DFT results

formula  case  method  remark  quadrupole coupling C_Q of ¹⁷O [MHz]
InGaZnO$_4$ in the amorphous phase  O atom (bonded to 3 In and 1 Zn; 3.14 Å from the defect) at an O vacancy holding one H (charge +1; as H on metal; the missing O was bonded to 2 In and 1 Zn; nearest metals In at 2.0 Å, In at 2.2 Å, Zn at 2.6 Å, Ga at 3.4 Å and Ga at 3.6 Å)  HSE06 on r2SCAN geometries  such values missed their lab check; a learned potential made the glass; includes a lasting rearrangement of the glass  -0.95